Crystal & Case & Method & Remark & Defect density threshold for 10% suppression of κ$_{ph}$ at T = 300 K [cm⁻³] & Defect density threshold for 50% suppression of κ$_{ph}$ at T = 300 K [cm⁻³] \\
\hline
zinc blende SiC & C-site H (H$_{\mathrm{C}}$), neutral charge state, spin S = 1/2, off-site relaxation of hydrogen & HSE06 (partly with r2SCAN force constants) + T-matrix and Boltzmann transport & the same calculation in r2SCAN missed its lab check; leaves out scattering by the defect's spin or reorientation; may not be converged in the phonon mesh; from a small supercell, whose images affect the defect strongly & 2e+18 & 3.5e+19 \\